Calculated properties

With r²SCAN, we obtain for vacancy-ordered double perovskite Rb2SnBr6 (-1.5% biaxial strain in the (110) plane) an energy relative to the unstrained cell of 1.482 meV/atom and a mean in-plane stress, positive in tension of -0.429 GPa.

Calculations on cubic perovskite BaZrO3 (+1.2% uniaxial strain along [111]) with LDA yield an energy relative to the unstrained cell of 1.395 meV/atom and a uniaxial stress, positive in tension of 2.692 GPa.